Calculated properties

formula  space group  system  method  result
HfO2  P2_1/c  baddeleyite, a < b < c, β = 100°, uniaxial tensile stress along [001]  r²SCAN  true tensile stress at 1% strain 2.08 GPa; true tensile stress at 2.5% strain 5.85 GPa; true tensile stress at 5% strain 12.5 GPa; true tensile stress at 6.2% strain 15.4 GPa; true tensile stress at 7.2% strain 16.8 GPa; true tensile stress at 7.5% strain 16.9 GPa
GaN  P63mc  wurtzite structure, under a constant hydrostatic pressure of 4 GPa, in tension along [0001], other stresses relaxed, stress and strain counted from the hydrostatic state  PBEsol  true tensile stress at 15% strain 38.6 GPa; true tensile stress at 16.2% strain 38.3 GPa; true tensile stress at 17.5% strain 37.1 GPa